Simulation summary

O on N's site near the interface of Al2O3 on Al0.25Ga0.75N(0001), 3.6 Å into the Al0.25Ga0.75N from interface 1, the Ga face, (0001), of Al0.25Ga0.75N against Al2O3 by TASK (remark: one site in one model; a metastable level in HSE06; the same calculation in HSE06 missed its lab check) => 0/-1 trap level above the Al0.25Ga0.75N valence band edge 3.26 eV
N vacancy near the interface of SiO2 on the polar faces of Al0.25Ga0.75N, 3.9 Å into the Al0.25Ga0.75N from interface 1, the metal face, (0001), of Al0.25Ga0.75N against SiO2, at a site bonded to 2 Al + 2 Ga by r2SCAN (remark: one site in one model; a metastable level in HSE06; includes a wider rearrangement of the stack; the same calculation in HSE06 missed its lab check) => +2/+1 trap level above the Al0.25Ga0.75N valence band edge 0.06 eV
O on N's site with added H near the interface of Si3N4 on the polar faces of Al0.25Ga0.75N, 4.1 Å into the Al0.25Ga0.75N from interface 1, the metal face, (0001), of Al0.25Ga0.75N against Si3N4 by HISS (remark: one site in one model; a metastable level in HSE06; the passivant doesn't stay bonded at the defect; the same calculation in HSE06 missed its lab check) => +1/0 trap level above the Al0.25Ga0.75N valence band edge 1.71 eV